First-principles data

1. RbO2, (100) film, about 10 Å thick, with K for the outermost Rb: PBEsol mean NN distance 1.797 Å, distance between the outermost atomic planes 8.020 Å, substituent–host nearest-neighbor distance in the film 2.674 Å
2. Ru7Mo3Ti3 in #160: r2SCAN-L average DOS within approximately ±0.4 eV of the Fermi level 1.242 states/eV per atom
3. Ga5As3Te3 in #25: r2SCAN+D3(BJ)-ATM average DOS within approximately ±0.4 eV of the Fermi level 0.040 states/eV per atom
4. In5S7 in #12, (110) face, 3.6 Å thick layer: PBEsol workfunction 4.96 eV
5. gamma-indium(II) selenide in #160, Ga replacing Se (GaSe) (site 2 of 2), substituted fraction x = 1/14: vdW-DF3-opt2 substitutional energy 2.64 eV
6. ZnMg5 in #155, Al replacing Zn (AlZn), substituted fraction x = 1/8: HSE06 average DOS within approximately ±0.4 eV of the Fermi level 0.300 states/eV per atom
7. SnGe12Si3 in P3m1, neutral Ge vacancy (site 5 of 12), 64-atom cell: r²SCAN (remark: doubtful) total spin magnetic moment of the cell 0.222 μB, largest atomic spin magnetic moment 0.062 μB
8. sodium nickel dioxide in #14, (010) face, 9.0 Å thick layer: r2SCAN+rVV10 magnetic moment 0.25 μB/atom
9. PdV4 in #69, (100) face, 10.7 Å thick layer: PBEsol average DOS within approximately ±0.2 eV of the Fermi level 1.294 states/eV per atom
10. K3AuSn4 in Pmmn, Bi substituting for Sn (site 2 of 2), 1 in 16: MS1 (remark: doubtful: it includes the strain energy of another functional's geometry) substitutional energy 0.13 eV
11. Pd6FeHf in #123: LDA average DOS within approximately ±0.4 eV of the Fermi level 0.724 states/eV per atom, spin polarization near EF -31.93 %, largest atomic spin magnetic moment 3.333 μB
12. Sn2Au2CaSr in #164, (11-20) face, 9.6 Å thick layer: r²SCAN average DOS within approximately ±0.2 eV of the Fermi level 0.369 states/eV per atom
13. NbW4 in C2/m, (110) surface, 12.7 Å film: r2SCAN+SOC calculated band gap 0.00 eV
14. ordered InP0.5As0.5 in #8, (010) face, 6.3 Å thick layer: LDA E_vac − E_CBM 4.67 eV
15. MgCu2O3 in Pmmn, C substituting for O (5-fold site), 8.33% C: WC average DOS within approximately ±0.4 eV of the Fermi level 0.306 states/eV per atom
16. CsVCl6 in C2/m, (010) surface, 13.8 Å film: WC valence band maximum below the vacuum level 6.87 eV